Calculations on LaLiCu$_{2}$Ni$_{2}$ (P$\bar{3}$m1) with DFT-r2SCAN yield a lattice parameter a of 4.047 angstrom, a lattice constant c of 6.640 angstrom, a density ρ of 6.883 g/cm^3, a nearest-neighbor distance averaged over all atoms of 2.509 angstrom, a shortest center-to-vertex distance in the La coordination polyhedron of 2.990 angstrom and a largest La–ligand distance in the first coordination shell of 3.320 angstrom.
Calculations on BeHgZn3Se5 (C2) (C2 order with 50% unlike pairs) with PET-OMat-S (machine-learned potential) yield an E$_{f}$ of -0.59 eV/atom.
Calculations on Pt$_{2}$NiCu$_{9}$ (Cmmm) ((001)-plane biaxial strain: +1.5%) with PET-OMat-S (machine-learned potential) yield an average volume per atom of 12.5 Å^3/atom.
With GW (G₀W₀@r²SCAN), we obtain for Ti$_{3}$Ni$_{3}$PtSb$_{4}$ (Cm) (in the unit cell of Ti$_{3}$Ni$_{3}$PtBi$_{4}$) a computed smallest valence-to-conduction band gap at the same k-point of 1.077 eV.
With SevenNet-0 (machine-learned potential), we obtain for In$_{4}$Al$_{3}$PAs$_{6}$ (R3m) an E$_{f}$ of -0.33 eV/atom.
With SevenNet-0 (machine-learned potential), we obtain for CsHI$_{2}$ (I4/mcm) an average volume per atom of 45.8 Å^3/atom.
With optPBE-vdW, we obtain for HfIrCuIn (F-43m) an E$_{f}$ of -0.42 eV/atom.
With DFT-PBEsol, we obtain for SbGaF6 (R-3) a lowest optical-branch frequency at the BZ center (negative for an imaginary mode) of 101.4 cm^-1, a ⟨ε$_{∞}$⟩ of 2.816, a mean long-wavelength refractive index of 1.678 and a birefringence (n$_{e}$ − n$_{o}$) of 0.022.
Calculations on BaCaF$_{2}$ (R$\bar{3}$m) with DFT-r2SCAN yield an E$_{f}$ of -3.14 eV/atom.
Calculations on InGeTe$_{3}$ (P$\bar{3}$1m) ((0001)-plane biaxial strain: +0.5%) with rev-vdW-DF2 yield a computed smallest valence-to-conduction band gap at the same k-point of 0.500 eV.
With DFT-PBEsol, we obtain for Sc3As2S (P-3m1) a lowest optical-branch frequency at the BZ center (negative for an imaginary mode) of 123.4 cm^-1.
Calculations on Sc$_{6}$Ag$_{2}$Ga$_{3}$Sn (I4mm) with r²SCAN-L yield a computed bandgap energy of 0.00 eV.